Computed values

Task: estimate the r2SCAN result for ZrW4Mo5 [No. 123].
Answer: bare plasma frequency ωpl 5.25 eV, Fermi velocity vF (rms) 6.17 ×10⁵ m/s, electrical resistivity times electron MFP 12.1 ×10⁻¹⁶ Ω m², minimum unscreened plasma frequency 4.20 eV, plasma frequency along the direction where it is highest 5.71 eV and resistivity scaling figure of merit ρλ for the best axis 10.4 ×10⁻¹⁶ Ω m²

Task: estimate the r2SCAN result for Hf2TiRu3 [P4/mmm].
Answer: bare plasma frequency ωpl 4.25 eV, Fermi velocity vF (rms) 7.53 ×10⁵ m/s, electrical resistivity times electron MFP 20.8 ×10⁻¹⁶ Ω m², minimum unscreened plasma frequency 4.21 eV, plasma frequency along the direction where it is highest 4.34 eV and resistivity scaling figure of merit ρλ for the best axis 19.6 ×10⁻¹⁶ Ω m²